{"formula": "bare Ru(0001) slab", "case": "surface Ru atom (bonded to H and 9 Ru, and to C of the adsorbate; level with the adsorbate-free surface's top heavy atom; one of 2 alike) beside intact adsorbed C2H4, coverage 0.99 per nm²", "xc": "r²SCAN on r²SCAN+rVV10 geometries", "ground-state Bader charge of Ru [e]": 0.03, "Bader charge of Ru with the core hole (hole charge included) [e]": -0.24}